Calculated properties

We ran HSE06 hybrid DFT on Ga<sub>Li</sub><sup>0</sup> (site 2 of 2) in tetragonal Li<sub>2</sub>InGaTe<sub>4</sub> (space group I-4) (40-atom cell, from the pure elements) (remark: doubtful: it includes the strain energy of another functional's geometry) and found that its energy of formation is 2.6 eV.